Computed values

- solid Ta(C5H15N2Si)2(C6F5N)Cl (C5H15N2Si has SMILES CN(C)[N-][Si](C)(C)C, C6F5N has SMILES [N-2]c1c(F)c(F)c(F)c(F)c1F), 4 formula units per primitive cell of the P21/c molecular crystal: rev-vdW-DF2 average Ta–Cl bond length 2.404 angstrom, average Ta–N bond length 2.077 angstrom, closest approach of chlorine and hydrogen atoms in different molecules 2.78 angstrom, closest approach of chlorine and carbon atoms in different molecules 3.37 angstrom, closest approach of fluorine and carbon atoms in different molecules 3.03 angstrom